DFT results

Q: What does LDA give for ZrWSn2S8 (space group C2/m, No. 12) (+3.38% shear deformation between [010] and [001])?
A: The density of states within about 0.4 eV of the Fermi level is 0.382 states/eV per atom, the energy relative to the unstrained cell is 1.314 meV/atom and the shear stress is 0.565 GPa.

Q: What does RPBE+D3 give for B4N3As (space group P-6m2, No. 187)?
A: The volume is 12 Å³ per atom.